First-principles data

formula	symmetry	theory	result
Al<sub>2</sub>CrO<sub>5</sub>	C2/c	r²SCAN+U	rms displacement along one axis at 298 K (Al) 0.057 Å; rms displacement along one axis at 298 K (Cr) 0.052 Å; rms displacement along one axis at 298 K (O) 0.062 Å
Sr<sub>2</sub>GeAsN	P2<sub>1</sub>/m	r²SCAN	rms displacement along one axis at 298 K (Sr) 0.106 Å; rms displacement along one axis at 298 K (Ge) 0.096 Å; rms displacement along one axis at 298 K (As) 0.104 Å; rms displacement along one axis at 298 K (N) 0.106 Å
Ca<sub>2</sub>(O<sub>2</sub>)F<sub>2</sub>	C2/m	r²SCAN	rms displacement along one axis at 298 K (Ca) 0.079 Å; rms displacement along one axis at 298 K (O) 0.090 Å; rms displacement along one axis at 298 K (F) 0.093 Å
NaLuP2S6	P-1	r²SCAN	rms displacement along one axis at 298 K (Na) 0.200 Å; rms displacement along one axis at 298 K (Lu) 0.125 Å; rms displacement along one axis at 298 K (P) 0.106 Å; rms displacement along one axis at 298 K (S) 0.128 Å